DFT results

- LaNi3Cu2 [P6/mmm], -2.4% biaxial strain in the (0001) plane: optB88-vdW N(E) within ~0.2 eV of E_F 0.590 states/eV per atom, total energy per atom referenced to zero strain 13.46 meV/atom, average in-plane normal stress (+ tensile, − compressive) -6.195 GPa
- LuCoC₂ [Amm2, orthorhombic], +1.5% shear strain between [001] and [010]: LDA N(E) within ~0.2 eV of E_F 0.397 states/eV per atom
- SnSiC [P3̄m1, trigonal], +3% uniaxial strain along [1-100]: SOGGA N(E) within ~0.2 eV of E_F 0.142 states/eV per atom, total energy per atom referenced to zero strain 7.957 meV/atom, uniaxial stress (tension positive) 4.893 GPa
- TiMoGe₄ [Cmmm, orthorhombic]: HISS N(E) within ~0.2 eV of E_F 0.303 states/eV per atom
- Si₃C [R3m, rhombohedral], at 2.5 GPa: r2SCAN (remark: doubtful: the k-mesh, or the interpolation on it, may be too coarse) N(E) within ~0.2 eV of E_F 0.164 states/eV per atom, average Fermi velocity 6.813 10⁵ m/s, isotropically averaged Drude plasma energy 3.866 eV, in-plane Drude plasma frequency 4.138 eV, intraband plasma frequency ω_p (E ∥ c) 3.256 eV, (ρλ)_avg over directions 24.03 10⁻¹⁶ Ω m²
- Y₂Ag₂Ga [Cmmm, orthorhombic], on the lattice of Y2Cu2Ga: LDA N(E) within ~0.2 eV of E_F 0.653 states/eV per atom
- BaCa [Cmmm], on the lattice of BaSr: PBEsol N(E) within ~0.2 eV of E_F 1.297 states/eV per atom, average Fermi velocity 2.693 10⁵ m/s, isotropically averaged Drude plasma energy 2.358 eV, (ρλ)_avg over directions 30.13 10⁻¹⁶ Ω m²
- Mg₂Hf₄CN [P3̄m1, trigonal], on the lattice of Mg2Ti4CN: mBEEF N(E) within ~0.2 eV of E_F 0.653 states/eV per atom